Computed values

crystal & system & theory & remark & result \\
\hline
a shorted capacitor of polar (Pca21) Hf0.5Zr0.5O2 (001) between HfN(001) electrodes & 8 cation planes thick, ordered alloy, rock-salt HfN strained to fit the film, abrupt single-domain model, polarization counted from cubic fluorite, at the interface that the polarization points toward & r²SCAN+rVV10 & not checked against measurements; the film became distorted at an interface & number of film–electrode Hf–Hf contacts per unit area 15.1 per nm²; nearest film hafnium to electrode hafnium distance 3.21 Å; mean interatomic distance for film–electrode Hf···Hf contacts 3.51 Å \\
initially clean Al(111) surface with Cl at a coverage of 4.8 × 10¹⁴ cm⁻² & recoil ejection of AlCl from the surface, kick along the outward normal to the group fragment of 1 Al and 1 Cl as a whole, which has 3 Al-Cl bonds to the surface and whose Al lies 2.08 Å below the highest atom, 0.83 nm² cell at 0 K & r²SCAN molecular dynamics & not checked against measurements & est. post-escape outward K.E. of AlCl3 (recoil energy 6.75 eV) 0.13 eV; est. post-escape outward K.E. of AlCl3 (recoil energy 8.378 eV) 0.14 eV \\